{"formula": "A15 W₃Si", "xc": "r²SCAN", "N(E) within ~0.4 eV of EF [states/eV per atom]": 0.415}
{"formula": "Zr₂PdPtCu₂In₂", "sg": "#47", "case": "superlattice, 2/2 stacking", "xc": "AM05", "N(E) within ~0.4 eV of EF [states/eV per atom]": 0.437}
{"formula": "V₂B₃", "sg": "#63", "xc": "GGA-PBEsol", "N(E) within ~0.4 eV of EF [states/eV per atom]": 0.388}
{"formula": "Ga₂Al₂N₃P", "sg": "#160", "xc": "WC", "N(E) within ~0.4 eV of EF [states/eV per atom]": 0.095}
{"formula": "Nb3Zn", "sg": "Pm-3n", "xc": "MS-B86bl", "N(E) within ~0.4 eV of EF [states/eV per atom]": 1.244}
{"formula": "TiS", "sg": "#187", "xc": "HSE", "N(E) within ~0.4 eV of EF [states/eV per atom]": 0.133}
{"formula": "HfMn2Co2Zn", "sg": "Imm2", "case": "1 + 1 superlattice", "xc": "r²SCAN", "remark": "not the ground state; doubtful: it relaxed to a cell whose proportions differ from the given one's by over 8%", "N(E) within ~0.4 eV of EF [states/eV per atom]": 0.697, "degree of spin polarisation around EF [%]": -31.15, "Hill-averaged shear modulus GH [GPa]": 62.93, "E_Hill [GPa]": 160.7, "Γ-point frequency of the computational cell's topmost phonon branch [cm⁻¹]": 358.4, "largest on-site spin moment [μB]": 3.161}
{"formula": "L12 PtCu₃", "xc": "vdW-DF2", "N(E) within ~0.4 eV of EF [states/eV per atom]": 0.420}
{"formula": "ordered Hf₀.₅Zr₀.₅NiGe₂", "sg": "#99", "xc": "r²SCAN", "N(E) within ~0.4 eV of EF [states/eV per atom]": 0.601}
{"formula": "D03 Fe₃Al", "observed": "ordered moment = 1.46 μB (D03, for Fe, Fe1 site)", "xc": "GGA-PBEsol", "N(E) within ~0.4 eV of EF [states/eV per atom]": 1.047, "degree of spin polarisation around EF [%]": -18.39, "largest on-site spin moment [μB]": 2.351}
{"formula": "CsCl-type CoFe", "observed": "ordered moment = 3 μB (CuZn type, for Fe, ordered state)", "xc": "GGA-PBEsol", "N(E) within ~0.4 eV of EF [states/eV per atom]": 0.895, "degree of spin polarisation around EF [%]": -64.91, "largest on-site spin moment [μB]": 2.715}
{"formula": "MgCoPtSi₂", "sg": "#38", "case": "superlattice, 2/2 stacking", "xc": "r²SCAN", "N(E) within ~0.4 eV of EF [states/eV per atom]": 0.457}